DFT results

At the DFT (r2SCAN) level, an O$_{S}$ center (site 2 of 3) in Sc$_6$SeS$_5$ (#12) (1 of 20 replaced) shows a DOS within ~0.4 eV of E$_F$ of 0.522 states/eV per atom.
According to HSE06+BSE, Li8ZnCdN4 (P2/m) has a median of the energy distribution of optical transitions of 4.743 eV.